DFT results

Task: estimate the r²SCAN molecular dynamics result for one impact of a neutral 5 eV O atom on non-crystalline SiO2 having 1.4 free OH groups per nm² of surface (impacting along the normal, with in-plane distances of 0.34 Å from O (0.6 Å below the surface top) and 1.46 Å from Si (1.2 Å below the surface top), at 0 K) (remark: not checked against measurements; one trajectory, not a mean; a learned potential made the glass).
Answer: relaxed depth d of the O that remains, measured down from the host's highest atom 0.2 Å, N_broken, slab bonds still broken between remaining atoms after relaxing 1 and number of bonds formed in the slab between the remaining atoms after relaxation 0.00